Task: estimate the r²SCAN result for TiBiO₄ [Cmcm].
Answer: mean atomic volume 13 Å^3/atom

Task: estimate the GGA-PBEsol result for substitutional Pt in fcc Ir [Fm-3m] (1 in 27).
Answer: unit cell dimension a 3.836 Å, average distance from the impurity site to the 12 nearest atoms 2.733 Å and atomic volume change ΔΩ/Ω0 0.254 %

Task: estimate the GGA-PBEsol result for Zr substituting for Hf (site 1 of 2) in Hf2TaNb3N6 [P3m1] (1 in 8).
Answer: ΔE_sub -0.1 eV

Q: What does GGA-PBEsol give for the (010) SnBiSe₃ surface [P2₁/m] (8.1 Å film)?
A: The surface energy is 0.3 J m⁻².